First-principles data

Formula & Space group & Method & Result \\
\hline
SrTiV₂O₈ & P3̄m1, no. 164 & DFT (r2SCAN) & mean atoms-in-molecules (AIM) basin volume for Sr 17.5 Å3; mean atoms-in-molecules (AIM) basin volume for Ti 6.8 Å3; mean atoms-in-molecules (AIM) basin volume for V 7.6 Å3; mean atoms-in-molecules (AIM) basin volume for O 16.5 Å3 \\
PuRhPdAu & Pmmm, no. 47 & DFT (r2SCAN) & mean atoms-in-molecules (AIM) basin volume for Pu 17.5 Å3; mean atoms-in-molecules (AIM) basin volume for Rh 17.4 Å3; mean atoms-in-molecules (AIM) basin volume for Pd 16.9 Å3; mean atoms-in-molecules (AIM) basin volume for Au 19.5 Å3 \\
CeAgP₄O₁₂ & P2₁/c, no. 14 & r²SCAN+U & mean atoms-in-molecules (AIM) basin volume for Ag 19.9 Å3; mean atoms-in-molecules (AIM) basin volume for Ce 17.4 Å3; mean atoms-in-molecules (AIM) basin volume for P 2.8 Å3; mean atoms-in-molecules (AIM) basin volume for O 15.6 Å3 \\
La₃Ni₂Si₃ & Cmcm, no. 63 & DFT (r2SCAN) & mean atoms-in-molecules (AIM) basin volume for La 22.7 Å3; mean atoms-in-molecules (AIM) basin volume for Ni 17.8 Å3; mean atoms-in-molecules (AIM) basin volume for Si 23.8 Å3 \\